crystal; symmetry; system; theory; remark; ΔHf [eV per atom]
AuAg3; C2/m; -; HSE06; doubtful: it includes the strain energy of another functional's geometry; -0.04
Ta2Pt3S2Se8; C2/m; sheet, 1 layer; r2SCAN+D3(BJ)-ATM; doubtful: it includes the strain energy of another functional's geometry; -0.55
IrPtCo₆Si₄; Pm; -; MACE-MPA-0 (machine-learned potential); -; -0.46
Ti₂Ru₆B; Fm3̄m; -; SOGGA; -; -0.29